DFT results

compound; case; theory; remark; result
amorphous SiO2 with a surface OH density of 4.1 nm⁻²; "etch step (*O)SiF3 + HCOOH(g) → *OH + SiF3(OCHO)(g) (HCOOH breaking the last Si-O back bond; once the site has reacted with 2 HF), Si site, reactant r(Si-F) = 1.56, 1.57, 1.57 Å and r(Si-O) = 1.60 Å, rupture of the 1.60 Å bond, A_cell = 1.45 nm²"; HSE06-D3(BJ)//r²SCAN+rVV10 with a CCSD(T) cluster correction; "not checked against measurements; a better way to the gas may need less; one patch of a glass that a learned potential made; one site of one small amorphous model; the surface is metastable, as it has a lower form"; energy required to desorb the volatile reaction product 0.37 eV
strained Si(001)-2x1:Cl (−1.5% in-plane, negative for compression); "reaction GeH4(g) + Cl* → H* + GeH3Cl(g) (exchange with a surface group; the two bonds swap partners) at a surface Si atom, 2.29 nm² surface cell"; r²SCAN+rVV10; "not checked against measurements; includes a rearrangement after desorption"; energy cost of desorbing the gaseous product from the surface -0.12 eV
AlN(10-10) surface with one terminal Al-F bond per top-layer Al and one terminal N-H bond per top-layer N; etch step *AlF + *N + HF(g) + H2O(g) → *AlF-F + *N-H + H2O(g) (HF splitting its H-F bond over AlF and N, with H2O as the proton's relay), 0.93 nm² surface cell; r²SCAN+rVV10; "not checked against measurements; a better way to the gas may need less"; energy required to desorb the volatile reaction product 0.73 eV
Nb(110) with 4.9 Cl/nm² on the terrace; etch step *NbOCl2 + *Cl → NbOCl3(g) (the Nb is an adatom, and takes Cl from the terrace), 1.23 nm² surface cell; r²SCAN+rVV10; not checked against measurements; desorption energy of the gaseous reaction product 5.19 eV
bare monoclinic HfO2(001); "etch step *OH + *OH → *O + H2O(g) (H2O forming from OH and a neighbouring OH; once the site has reacted with 2 HBr), 1.06 nm² cell"; HSE06-D3(BJ)//r²SCAN+rVV10; "not checked against measurements; the product is barely a minimum; the surface is metastable, as it has a lower form"; desorption energy of the gaseous reaction product 0.41 eV
NiAl(110) with 1.1 F per nm² on its terrace; etch step *Ni + *F → NiF(g) (the Ni is an adatom, and takes F from the terrace), 0.92 nm² surface cell; rev-vdW-DF2//r²SCAN+rVV10; "not checked against measurements; the open-shell product is less sure"; "desorption energy of the gaseous reaction product 3.78 eV; desorption energy of the gaseous product from its lowest adsorbed form found 4.11 eV"
hydroxyl-covered (0001) face of hexagonal La2O3 with an areal density of 10.0 OH nm⁻²; reaction O-H* + Ta(NtBu)(NEt2)3 → O-Ta(NtBu)(NEt2)2* + HNEt2 (first ligand exchange), 1.20 nm² surface cell; r²SCAN+rVV10; "not checked against measurements; includes a rearrangement after desorption"; energy cost of desorbing the gaseous product from the surface -0.55 eV
uncovered (110) surface of TiO2 in the rutile structure; "etch step *OH + *OH → *O + H2O(g) (H2O forming from OH and a neighbouring OH; once the site has reacted with 2 HF), 1.15 nm² surface cell"; ωB97M-V//r²SCAN+rVV10; "not checked against measurements; a better way to the gas may need less; sensitive to the slab's thickness"; desorption energy of the gaseous reaction product 1.69 eV
Al0.25Ga0.75N(0001) surface with spectator H adatoms away from the reaction site; "reaction NH3(g) + CH3* → NH2* + CH4(g) (exchange with a surface group; the molecule's H atom bonds to the surface group's C atom, and the rest of the molecule stays on the surface) at a surface Ga atom, 75% H coverage of the top-layer atoms, H bonded to a neighbouring Ga, lateral cell area 1.04 nm²"; r²SCAN+rVV10; "not checked against measurements; includes a rearrangement after desorption; one random arrangement of the alloy"; energy cost of desorbing the gaseous product from the surface -0.08 eV
hydroxylated α-Al2O3(0001) surface (15.3 bridging OH nm⁻²); reaction O-H* + Zr(NEtMe)4 → O-Zr(NEtMe)3* + HNEtMe (first ligand exchange), 1.37 nm² surface cell; rev-vdW-DF2//r²SCAN+rVV10; "not checked against measurements; includes a rearrangement after desorption; other bonds change too"; energy cost of desorbing the gaseous product from the surface -0.83 eV
Cl-covered Si(001)-2×1; "reaction GeH4(g) + Cl* → GeH3* + HCl(g) (exchange with a surface group; the two bonds swap partners) at a surface Ge atom next to Si, 2.36 nm² cell"; rev-vdW-DF2//r²SCAN+rVV10; "not checked against measurements; includes a rearrangement after desorption"; energy cost of desorbing the gaseous product from the surface -0.17 eV
β-Si3N4(0001) with 6.0 NH2 and 6.0 NH per nm²; reaction N-H* + Ir(acac)3 → N-Ir(acac)2* + Hacac (first ligand exchange), 1.50 nm² cell; HSE06-D3(BJ)//r²SCAN+rVV10; not checked against measurements; energy cost of desorbing the gaseous product from the surface 0.84 eV